At the BEEF-vdW level, a 2D slab of Mo$_{2}$VSe$_{5}$Te (Cm, no. 8) (2-layer slab) (remark: doubtful) shows a work function of 5.60 eV.

According to PBEsol, a (100)-oriented Ag₂CuSnSe₄ surface (I-4) (d_slab = 8.8 Å) has a work function of 5.06 eV.

At the PBEsol level, the (0 0 1) surface plane of NiTi martensite (film 18.6 angstroms in thickness) shows a work function of 3.95 eV.

At the PBEsol level, a slab cut parallel to the (001) plane of intermetallic Mg$_{4}$In$_{5}$Ga (approximately 14 Å thick, indexed in the unit cell of the ordered structure) shows a work function of 3.86 eV.

At the HSE06 level, the (11-20) surface of IrB3 (P63/mmc) (7.3 Å film) shows a work function of 5.37 eV.

According to PBEsol, the (1 0 0) surface plane of Ga$_{4}$NAs$_{2}$Sb (I$\bar{4}$2m, no. 121) (film 5.5 angstroms in thickness) has a work function of 4.60 eV.

According to HSE06, a slab cut parallel to the (11$\bar{2}$0) plane of intermetallic ScInAl (thickness ≈ 14 Å) has a work function of 4.24 eV.

At the PBEsol level, the (001) surface of FeGeO3 clinopyroxene (C2/c) (10.0 Å film) shows a work function of 5.05 eV.

At the PBEsol level, the (1 0 1) surface plane of intermetallic Hf$_{4}$MoPd (P4/mmm, no. 123) (film 9.4 angstroms in thickness) shows a work function of 3.42 eV.

At the PBEsol level, the (1 1 0) surface plane of intermetallic Pd$_{8}$Cu (I4/mmm, no. 139) (film 17.3 angstroms in thickness) shows a work function of 5.23 eV.

At the PBEsol level, the (10$\bar{1}$0) surface plane of intermetallic IrCo$_{2}$NiGa$_{4}$ (R$\bar{3}$m, no. 166) (film 5.9 angstroms in thickness) shows a work function of 4.61 eV.

At the PBEsol level, the (1 0 0) surface plane of intermetallic TiV$_{5}$ (Cmmm, no. 65) (film 8.6 angstroms in thickness) shows a work function of 4.81 eV.

At the HSEsol level, a slab cut parallel to the (101) plane of intermetallic Rh$_{5}$Al (~11 Å slab cut parallel to {331} of the cubic parent structure, with Ir occupying the outermost Rh sites) shows a work function of 5.01 eV.

At the HSE06 level, the (100) surface of Sc2Cu2Sn (P4/mbm) (7.1 Å film) shows a work function of 3.49 eV.

At the PBEsol level, the (10$\bar{1}$0) surface plane of intermetallic HfMn$_{2}$ (P6$_{3}$/mmc, no. 194) (film 4.2 angstroms in thickness) shows a work function of 3.79 eV.

At the HSE06 level, the (1 1 0) surface plane of tantalum tungsten silicide (TaWSi$_{4}$) (P4/mmm, no. 123) (film 11.4 angstroms in thickness) shows a work function of 4.17 eV.